With r2SCAN, we obtain for monoclinic CuPd4Nb (#12) a perceptual lightness L* of 80, an a* (CIELAB colour) of 2, a CIELAB b* of -3 and a chroma C* of 4.
Calculations on tetragonal Sn2LaSb (#123) with r²SCAN+rVV10 yield a bulk modulus K of 61 GPa.
Calculations on monoclinic Au2La8Si (#12) with r2SCAN yield a shear modulus of elasticity of 15.7 GPa, an elastic modulus (E) of 41.2 GPa, a Poisson coefficient of 0.31, a theoretical density of 7.47 g/cm³, an inverse volume compressibility of 35.4 GPa and an AU of 0.52.
Calculations on tetragonal Ir5Sc2P2 (#123) with r2SCAN yield a R at λ = 450 nm of 53 %, a R at λ = 550 nm of 57 %, a R at λ = 633 nm of 58 % and a R at λ = 650 nm of 58 %.
Calculations on cubic IrMgLiH6 (#215) with r²SCAN shifted to the HSE06 gap yield a photon energy at which the direct absorption coefficient reaches 10 μm⁻¹ of 6.11 eV, a direct optical absorption coefficient α at λ = 589 nm of 0.00 per μm and a photovoltaic efficiency limit of a 0.5 μm film from direct optical transitions of 0.0 %.
Calculations on ZnSeO3 (Pbca) with r2SCAN yield a Bader partial charge averaged over Zn sites of 1.40 e, a Bader partial charge averaged over Se sites of 2.10 e and a Bader partial charge averaged over O sites of -1.17 e.
Calculations on monoclinic Cs4As2O5 (#8) with r²SCAN+rVV10 yield a theoretical band gap Eg of 3.11 eV.
Calculations on tetragonal Pd11Zr9 (#87) with r2SCAN yield a volume of 18.4 Å3/atom.
With r²SCAN+rVV10, we obtain for LaY2Te4 (Cmcm) a plasma frequency of 2.09 eV, an rms Fermi velocity ⟨v_F²⟩^(1/2) of 3.78 ×10⁵ m/s, a product of resistivity and mean free path of 47.3 ×10⁻¹⁶ Ω m², a lowest free-carrier plasma energy of 1.49 eV, a largest principal plasma frequency of 2.82 eV and an electrical resistivity times electron mean free path (ρ·λ) for transport along the best axis of 28.0 ×10⁻¹⁶ Ω m².
With r2SCAN, we obtain for tetragonal AgMnLa2C (#123) a plasma frequency of 2.81 eV, an rms Fermi velocity ⟨v_F²⟩^(1/2) of 3.18 ×10⁵ m/s, a product of resistivity and mean free path of 22.7 ×10⁻¹⁶ Ω m², a lowest free-carrier plasma energy of 2.15 eV, a largest principal plasma frequency of 3.09 eV and an electrical resistivity times electron mean free path (ρ·λ) for transport along the best axis of 18.8 ×10⁻¹⁶ Ω m².
With r2SCAN, we obtain for tetragonal Ga5Sc4Ca (#123) a shear modulus of elasticity of 32.3 GPa, an elastic modulus (E) of 84.3 GPa, a Poisson coefficient of 0.30, a theoretical density of 4.81 g/cm³, an inverse volume compressibility of 71.0 GPa and an AU of 5.4.
Calculations on triclinic WNb6Ta2 (#2) with r2SCAN yield a PDOS(EF) of tantalum 5d orbitals per eV per atom of Ta of 1.08, a PDOS(EF) of niobium 4d orbitals per eV per atom of Nb of 1.02 and a PDOS(EF) of tungsten 5d orbitals per eV per atom of W of 0.69.
Calculations on C5H9LuN2O8 (C2221) with r²SCAN+rVV10 yield an elastic stiffness C11 of 77.4 GPa, an elastic stiffness C12 of 37.6 GPa, an elastic stiffness C13 of 33.1 GPa, an elastic stiffness C22 of 97.4 GPa, an elastic stiffness C23 of 51.0 GPa and an elastic stiffness C33 of 51.5 GPa.
Calculations on triclinic Mo6Fe4Ca3O24 (#2) with r²SCAN+U yield a theoretical band gap Eg of 1.32 eV.
With r2SCAN, we obtain for Mn3InSb5 (P6/mmm) a Fermi-level DOS including spin-orbit effects of 0.47 per eV per atom.
Calculations on tetragonal In3AgP2Se2 (#115) with r²SCAN+rVV10 yield a ratio of bulk modulus to shear modulus of 3.08, a longitudinal sound velocity of 4.09 km/s, a transverse speed of sound of 1.95 km/s, an average sound velocity of 2.19 km/s, a T_Debye of 219 K and a lower limit of lattice thermal conductivity of 0.50 W/(m K).
With r²SCAN with spin–orbit coupling, we obtain for monoclinic ZrNa2SeS2 (#12) a spin-orbit split-off energy of 0.24 eV, a valence-band spin splitting Δv of 0.00 meV, a valence-band spin-splitting constant of 0.00 eV Å, a SOC-induced conduction-band spin splitting of 0.00 meV and a SOC-induced spin-splitting parameter α (conduction band) of 0.00 eV Å.
Calculations on BaNiZn4 (Immm) with r2SCAN yield an absorption cross section per unit volume of a small sphere in water from 400 to 700 nm of 21 μm²/μm³ and an absorption cross section per unit volume of a small sphere in water from 700 to 1350 nm of 4.9 μm²/μm³.
Calculations on orthorhombic ScNaB14 (#74) with r2SCAN yield a scandium 3d occupation number per atom of 1.9, a mean energy of the filled scandium 3d states measured from the valence band edge of -3.81 eV, a boron 2p occupation number per atom of 2.4 and a mean energy of the filled boron 2p states measured from the valence band edge of -4.86 eV.
Calculations on trigonal NiRbAsF6 (#143) with r²SCAN+U yield a Nv at 300 K of 1.2e+21 per cm³, a splitting between the top valence band and the next same-spin band of 0.79 eV and a ΔE to VB top of opposite spin of 0.11 eV.
With r²SCAN+rVV10 shifted to the HSE06 gap, we obtain for monoclinic CrRbP2Se5S2 (#5) a refractive index n (λ → ∞) of 2.45, a high-frequency dielectric constant ε∞ of 5.98, a 589 nm refractive index of 2.66, a double refraction at long wavelengths of 0.225, a double refraction for 589 nm light of 0.334 and a photon energy at which the direct absorption coefficient reaches 1 μm⁻¹ of 2.70 eV.
With r²SCAN+rVV10, we obtain for tetragonal Zr2Ba3Se7 (#139) an avg. Bader vol. (Ba) of 29.1 Å^3, an avg. Bader vol. (Zr) of 12.8 Å^3 and an avg. Bader vol. (Se) of 35.5 Å^3.
With r2SCAN, we obtain for NdZn (Pm-3m) a ħω_p (intraband, unscreened) of 4.28 eV, a lowest plasmon energy ħω_pl of 12.18 eV, a −ε′/ε″ (633 nm) of 0.11, a solar absorptivity of the opaque material of 42 %, a visible light transmittance of a 10 nm film of 23 % and a mean interband ε″ (800–2500 nm) of 26.
Calculations on hexagonal VTaSi (#189) with r2SCAN yield a ħω_p (intraband, unscreened) of 1.77 eV, a minimum unscreened ħω_p over polarizations of 1.65 eV, a lowest plasmon energy ħω_pl of 20.72 eV, a solar absorptivity of the opaque material of 43 %, a visible light transmittance of a 10 nm film of 15 % and a bandwidth of hyperbolic dispersion of 0.00 eV.